Simulation summary

one Ru atom on free-standing 1L 1H-MoS₂ with a 21.8°-misoriented 5-7 tilt boundary with S-S bonds | RPBE on r2SCAN+rVV10 geometries (remark: not checked against measurements; a trap on the path costs more to leave; assumes that the spin changes freely; leaving the opening costs more) | out-of-plane migration barrier through the layer from the landing site: 0.33 eV